Simulation summary

Ca3NiIn3Sn2 intermetallic (space group #189) | r²SCAN | occupation n_5s per Sn atom 1.5 | tin 5s band centre (filled states only, Fermi level at zero) -7.22 eV | occupation n_5p per Sn atom 3.5 | tin 5p band centre (filled states only, Fermi level at zero) -1.93 eV
KRbSiTeS2 (space group #12) | r²SCAN+rVV10 | occupation n_4p per Rb atom 6.0 | barycentre of the filled part of the Rb 4p band referenced to the valence band edge Ev -10.51 eV | occupation n_3p per K atom 6.0 | barycentre of the filled part of the K 3p band referenced to the valence band edge Ev -13.44 eV | occupation n_3p per Si atom 2.3 | occupation n_5s per Te atom 1.8
ZnGa8 (space group I4/mmm) | r²SCAN | occupation n_3d per Zn atom 10 | zinc 3d band centre (filled states only, Fermi level at zero) -7.70 eV | occupation n_4s per Ga atom 1.2 | gallium 4s band centre (filled states only, Fermi level at zero) -5.41 eV | occupation n_4p per Ga atom 1.9 | gallium 4p band centre (filled states only, Fermi level at zero) -4.36 eV
scandium arsenide (Sc3As) (space group #63) | r²SCAN | occupation n_3d per Sc atom 1.9 | scandium 3d band centre (filled states only, Fermi level at zero) -1.42 eV | occupation n_4s per As atom 1.6 | arsenic 4s band centre (filled states only, Fermi level at zero) -11.69 eV | occupation n_4p per As atom 4.1 | arsenic 4p band centre (filled states only, Fermi level at zero) -3.77 eV
CrZn2Al8 intermetallic (space group #12) | r²SCAN | occupation n_3d per Cr atom 5.2 | chromium 3d band centre (filled states only, Fermi level at zero) -2.11 eV | occupation n_3d per Zn atom 9.9 | zinc 3d band centre (filled states only, Fermi level at zero) -7.95 eV | occupation n_3p per Al atom 2.3 | aluminum 3p band centre (filled states only, Fermi level at zero) -4.39 eV
NH4C2HO4 (space group #14) | r²SCAN+rVV10 | occupation n_2p per N atom 4.2 | barycentre of the filled part of the N 2p band referenced to the valence band edge Ev -6.86 eV
Sc6Ga2Sn intermetallic (space group #71) | r²SCAN | occupation n_5s per Sn atom 1.4 | tin 5s band centre (filled states only, Fermi level at zero) -7.88 eV | occupation n_5p per Sn atom 3.4 | tin 5p band centre (filled states only, Fermi level at zero) -2.62 eV
Sc2Ni2Sn intermetallic (space group #65) | r²SCAN | occupation n_5p per Sn atom 3.2 | tin 5p band centre (filled states only, Fermi level at zero) -2.92 eV